Computed values

We ran DFT (r2SCAN) on a (0 0 1) slab of Ag₂CuIn₄ intermetallic (space group C2/m) (16.2 Å film) and found that its E_surf is 0.68 J m-2.

We ran hybrid DFT (HSE06) on Ag₂TlAlS₄ (silver thallium aluminum sulfide) (space group I4̄) (remark: doubtful) and found that its theoretical largest energy gap near the Fermi level is 1.574 eV.

We ran hybrid DFT (HSE06) on an O substitutional on N (ON) (next to 4 In and 2 Sc) in YSc₄In₃N₈ (yttrium scandium indium nitride) (space group P2/m) (1 in 16) (remark: doubtful: the run may have ended in a false, metastable or unconverged electronic or spin state) and found that its theoretical largest energy gap near the Fermi level is 2.007 eV and its theoretical gap between the highest occupied and lowest unoccupied levels is 0.000 eV.

We ran DFT (PBEsol) on an Au substitutional on Ge (AuGe) in Hf₃Ge₂ (hafnium germanide) (space group P4/mbm) (1 in 12) and found that its substitution energy is 1.16 eV.

We ran r2SCAN+SOC on a Si substitutional on Al (SiAl) (next to 4 As) in Ga₂Al₄N₃As₃ (space group P3m1) (1 in 12) and found that its DOS within ~0.4 eV of E_F is 0.114 states/eV per atom.

We ran PET-OMat-S (machine-learned potential) on a sheet of Cu₂MoBr₆ (copper molybdenum bromide) (space group R3̄) (1 layer) (remark: doubtful: it includes the strain energy of another functional's geometry) and found that its heat of formation is -0.55 eV per atom.

We ran MS1 on a neutral Pd vacancy (12-fold site) in TaPd5Al (space group P4/mmm) (28-atom cell, from the pure elements) (remark: doubtful: it includes the strain energy of another functional's geometry) and found that its E_form is 2.31 eV.

We ran DFT (PBEsol) on Cu₃BiSe₄ (copper bismuth selenide) (space group Pmn2₁) and found that its wavenumber of the lowest-lying optical phonon at the Brillouin zone centre (negative if imaginary) is 24.76 cm⁻¹.

When CsCdInP₂ (cesium cadmium indium phosphide) (space group C2/m) is calculated with DFT (PBEsol) (remark: without LO-TO splitting), the top zone-centre optical mode is 335 cm⁻¹.

We ran WC on a (0 1 0)-oriented Na₃H₂I surface (space group Immm) (9.4 Å film) (remark: doubtful: it includes the strain energy of another functional's geometry) and found that its E_surf is 0.23 J m-2.

We ran GLLB-SC on a sheet of LiZnCl₃ (lithium zinc chloride) (space group Cmc2₁) (1 layer) (remark: doubtful) and found that its harmonic average of the effective mass of holes over crystal directions is 1.270 m₀.

When a (101̄1) slab of ScCo₆Ge₆ (scandium cobalt germanide) (space group P6/mmm) (7.5 Å film) is calculated with r2SCAN+rVV10, the DOS within ~0.2 eV of E_F is 0.731 states/eV per atom.